Calculated properties

When Cl on O's site next to Nb on Zr's site in monoclinic ZrO2 (P21/c) (charge +1, spin 1/2, on the O site with 3 Zr at a mean 2.09 Å, about C1 symmetry, nucleus: O with 1 Nb at 2.12 Å and 3 Zr at 2.18 to 2.43 Å, 2.12 Å from the atom with the most spin) is calculated with HSE06, the oxygen-17 hyperfine interaction tensor eigenvalue closest to zero is 3.30 MHz, the principal component of A(¹⁷O) with the second-largest magnitude is 3.93 MHz, the largest-magnitude principal value of the ¹⁷O hyperfine tensor is -4.92 MHz and the core contribution to the ¹⁷O Fermi contact term is 0.46 MHz. When an Ir atom occupying an Al lattice site (Ir<sub>Al</sub>) in sapphire (Al<sub>2</sub>O<sub>3</sub>) (charge +1, spin 1/2, about C3 symmetry, nucleus: O with 3 Al at 1.85 to 2.01 Å and 1 Ir at 1.97 Å, 1.97 Å from the atom with the most spin, mean of 3 alike) is calculated with HSE06, the oxygen-17 hyperfine interaction tensor eigenvalue closest to zero is 2.95 MHz, the principal component of A(¹⁷O) with the second-largest magnitude is 4.71 MHz, the largest-magnitude principal value of the ¹⁷O hyperfine tensor is -24.6 MHz and the core contribution to the ¹⁷O Fermi contact term is 6.36 MHz. We ran HSE06 on a Ti–S defect pair (Ti<sub>Hf</sub>–S<sub>O</sub>) in monoclinic HfO<sub>2</sub> (P2<sub>1</sub>/c, no. 14) (charge -2, spin 1, on the O site with 3 Hf at a mean 2.08 Å, about C1 symmetry, nucleus: O with 3 Hf at 2.09 to 2.21 Å and 1 Ti at 2.16 Å, 2.16 Å from the atom with the most spin) and found that its oxygen-17 hyperfine interaction tensor eigenvalue closest to zero is 1.57 MHz, its principal component of A(¹⁷O) with the second-largest magnitude is -1.69 MHz, its largest-magnitude principal value of the ¹⁷O hyperfine tensor is 3.73 MHz and its core contribution to the ¹⁷O Fermi contact term is 0.71 MHz.